pristine Ru(0001), Si atom (in Cl3Si; bonded to 3 Cl, and to 2 Ru of the surface) of reacted SiCl4 (split into Cl3Si (on Ru) and Cl (on Ru)), 0.99 nm⁻² coverage / r2SCAN+rVV10 (remark: other products may be lower) / distance from Si to its nearest bonded Cl neighbour: 2.06 Å / Si-Cl bond length (max): 2.18 Å / length of the shortest bond from silicon to surface ruthenium: 2.29 Å / longest adsorbate–surface Si–Ru bond: 2.94 Å / vertical distance above the highest heavy atom of the adsorbate-free surface: 2.2 Å
PtAl2 (platinum dialuminide) (Fm-3m, no. 225), (2 2 1) facet, outer planes as cut: Al2/Pt/Al2/Pt at depths of 0.0/0.5/1.0/1.5 Å / optB88-vdW//rev-vdW-DF2 (remark: not checked against measurements; the surface reconstructs far from this termination) / E_surf (at mid-range chemical potentials): 1.36 J/m^2
the reaction SiClI3* → SiI3* + Cl* on Si-terminated PtSi(011) (axes b < a < c) / RPBE//rev-vdW-DF2 (remark: a pose with a barely broken bond is lower; the path may rise further; it probably has a faster way to split; only an estimate, as no saddle converged; the reactant is unbound in this method, so this means little) / reaction barrier measured from the adsorbed reactant: 0.10 eV
reduced-density amorphous InGaZnO4 (ρ = 4.75 g cm⁻³), O atom (of those within 4 Å) whose 1s level changes most at an O vacancy holding one H (charge -1; with two electrons trapped on metals) / r2SCAN ΔSCF (remark: not checked against measurements; a learned potential made the glass; without the cell's charged background, about 0.2 eV higher per unit of positive charge; some sites may ionize in a larger cell; some sites aren't minima in HSE06; some sites include a lasting rearrangement of the glass; most sites are probably less stable than at charge +1) / mean O 1s binding energy of 24 sites minus that of all O atoms in the defect-free film: -0.64 eV / shift in O 1s core-electron binding energy (ΔCEBE) from the O average of the film without defects, minimum of 24 sites: -1.39 eV / ΔBE(O 1s) relative to the O mean in the defect-free film (max of 24 sites): 0.18 eV / relative O 1s binding energy (O mean in the defect-free film set to zero), mean across the 3 sites with 1 Ga + 2 Zn coordination: -0.53 eV / relative O 1s binding energy (O mean in the defect-free film set to zero), mean across the 3 sites with 2 In + 1 Zn coordination: -1.28 eV / O 1s BE shift vs. the defect-free film's O mean (average of the 6 sites with 1 In, 1 Ga, and 1 Zn nearest neighbors): -0.62 eV
near-interface oxygen vacancy in a-ZrO2/a-SiO2, at a depth of 0.3 Å in amorphous ZrO2 from interface 1, with 1 Si and 1 Zr nearest neighbors, EF = E_VBM of a-ZrO2, relative to molecular O2 / HISS (remark: one site in one model; a lower structure may be missing; not checked against measurements) / ΔHf (q = +2): -1.87 eV
sinoite (disilicon dinitride oxide), Ge substituting for Si (GeSi) / HSE06 (remark: this charge state isn't settled) / closest germanium–oxygen distance, charge state 0: 1.74 Å / distance of the Ge atom from the lattice site, charge 0: 0.03 Å / closest germanium–nitrogen distance, charge state -2: 1.91 Å / distance of the Ge atom from the lattice site, charge -2: 0.44 Å
an isolated pair of neutral Mg and S atoms, lowest electronic state found, spin-unrestricted / scalar-relativistic r2SCAN / ⟨S²⟩ at 0.4 Å: 6.01 / ⟨S²⟩ at 0.45 Å: 0.00 / ⟨S²⟩ at 0.5 Å: 0.00 / ⟨S²⟩ at 0.6 Å: 0.00 / ⟨S²⟩ at 0.7 Å: 0.00 / ⟨S²⟩ at 0.8 Å: 0.00
H interstitial defect near the Al2O3–GaN(0001) interface, 3.7 Å into amorphous Al2O3 from interface 1, Ga face (0001) of GaN against Al2O3, bonded to 1 O at charge +1 and to 1 Al at charge -1 / HSE06 (remark: one site in one model; a metastable level; this method missed its lab check) / ε_vert(0→-1) − E_VBM(GaN): 3.59 eV / lattice relaxation energy following the vertical 0 → -1 transition: 2.57 eV / mass-weighted displacement ΔQ between charge states 0 and -1: 3.6 amu^½ Å
diamond-cubic germanium, complex of H at an interstitial site and B at a substitutional site (H_{i}–B_{Ge}), at the measured lattice, charge 0, atom: B with 1 H at 1.31 Å and 3 Ge at 2.12 to 2.13 Å, part of the defect / r2SCAN ΔSCF (remark: such values missed their lab check, which had only other elements; one k-point can split like atoms by about 0.3 eV; less sure, as charge may have moved towards the hole) / ΔEB(B 1s) relative to B_Ge (q = -1): 0.38 eV / B 1s XPS shift due to final-state effects (referenced to boron substituting for germanium in the -1 charge state): 0.04 eV
amorphous In-Ga-Zn oxide (In:Ga:Zn = 2:1:2), In atom (bonded to 6 O; 2.80 Å from the defect) at interstitial H (charge -1; as a hydroxyl; nearest metals Zn at 2.4 Å, Ga at 2.5 Å, Ga at 2.6 Å, In at 2.8 Å and Ga at 2.8 Å) / HSE06 on r2SCAN geometries (remark: such values missed their lab check, which had only other elements; a learned potential made the glass; the structure isn't a minimum in HSE06; it may ionize in a larger cell; metals trap two of the electrons, and in HSE06 such forms are almost never as stable as charge +1; includes a lasting rearrangement of the glass) / ¹¹⁵In quadrupole coupling C_Q (eQV_zz/h): 195 MHz
HfO2 layer on the (001) surface of germanium, O atom (bonded to 1 Ge at 1.73 Å and 1 Hf at 2.14 Å with an angle of 135°; 1.2 Å into the amorphous HfO2 from the interface) in a stack / PBEsol ΔSCF on HSE06 geometries (remark: atoms' shifts narrowly missed their lab check; one small model of the interface) / ΔEB(O 1s) referenced to the average line position inside the a-HfO2 layer: -0.15 eV / initial-state shift ΔEB of the O 1s level relative to its mean in the interior of the amorphous HfO2: 0.32 eV / final-state (relaxation) component of the O 1s chemical shift referenced to the mean peak position inside the amorphous HfO2: -0.47 eV
zinc-blende gallium monophosphide, C substituting for Ga (CGa), BTE-RTA, T = 300 K, q = +1, n_def = 1e20 cm⁻³, carrier-phonon scattering not included / HSE06 (partly with r2SCAN force constants) + T-matrix and Boltzmann transport (remark: the same calculation in r2SCAN missed its lab check on dopants that give free carriers; the defect's scattering is probably a little low) / frequency below which phonons contribute 50% of κL: 1.8 THz / phonon mean free path (MFP) at which cumulative κ reaches 50% of the total: 680 nm